DFT results

| Crystal | Symmetry | Method | Result |
|---|---|---|---|
| CuC4N2H4Cl2 | C2/m | r²SCAN+rVV10 | avg. Bader vol. (Cu) 10.5 Å3; avg. Bader vol. (C) 9.2 Å3; avg. Bader vol. (N) 11.9 Å3; avg. Bader vol. (H) 4.8 Å3; avg. Bader vol. (Cl) 27.7 Å3 |
| Sc4PTe3 | Cmmm | r²SCAN | ħω_p (intraband, unscreened) 2.68 eV; unscreened plasma energy (minimum over polarisation directions) 2.09 eV; lowest plasmon energy 16.87 eV; opaque-surface solar absorptance α_sol 61 %; VLT (10 nm film) 51 %; width of the hyperbolic region 0.00 eV |
| Rb2LaReN4 | I-4 | HSE | calculated smallest direct gap 2.92 eV; calculated SOC-corrected band gap 2.85 eV; calculated min. direct gap (incl. SOC) 2.87 eV |
| Ca3LaSb3 | P213 | HSE | calculated smallest direct gap 1.28 eV; calculated SOC-corrected band gap 1.01 eV; calculated min. direct gap (incl. SOC) 1.06 eV |
| LaMgIn4O8 | R3m | r²SCAN | λ at the reflectance dip 620 nm; reflectance R(λ_dip) 4 % |
| CsTl3Br4 | Cmmm | r²SCAN+rVV10 shifted to the HSE06 gap | photon energy at which the direct absorption coefficient reaches 1 μm⁻¹ 3.38 eV; calculated absorption onset relative to the band gap 0.08 eV; photon energy at which the direct absorption coefficient reaches 10 μm⁻¹ 4.10 eV; 589 nm absorption coefficient due to k-conserving transitions 0.00 per μm; ideal solar cell efficiency for a 0.5 μm thick absorber with direct absorption only 1.7 % |
| Nb4VSn2 | R-3m | r²SCAN | avg. Bader vol. (Nb) 17.6 Å3; avg. Bader vol. (V) 13.5 Å3; avg. Bader vol. (Sn) 22.9 Å3 |
| Cs4(HSeO4)2(H3AsO4)(SeO4) | P2_1 | r²SCAN shifted to the HSE06 gap | photon energy at which the direct absorption coefficient reaches 1 μm⁻¹ 6.75 eV; calculated absorption onset relative to the band gap 0.90 eV; photon energy at which the direct absorption coefficient reaches 10 μm⁻¹ 7.24 eV; 589 nm absorption coefficient due to k-conserving transitions 0.00 per μm; ideal solar cell efficiency for a 0.5 μm thick absorber with direct absorption only 0.0 % |
| Sb4(P2Se6)3 | P2_1/c | r²SCAN+rVV10 | Sb 5s electron count per atom (filled states) 1.9; VBM-referenced center of mass of the occupied Sb 5s partial DOS -8.12 eV; Sb 5p electron count per atom (filled states) 2.4; P 3p electron count per atom (filled states) 3.0; Se 4p electron count per atom (filled states) 4.4; VBM-referenced center of mass of the occupied Se 4p partial DOS -2.31 eV |
| Ca6PuO8 | Fm-3m | r²SCAN+U | average volume per atom 15.0 Å^3/atom |
| Mg8PtIn2 | Immm | r²SCAN | interband ε_2 at 0.5 eV 70; interband ε_2 at 0.75 eV 29; interband ε_2 at 1 eV 20; interband ε_2 at 1.25 eV 26; interband ε_2 at 1.5 eV 46; interband ε_2 at 2 eV 34 |
| CsTlFe2Cl6 | C2/c | r²SCAN+U+rVV10 | absolute local spin moment on Fe including SOC 3.47 Bohr magnetons |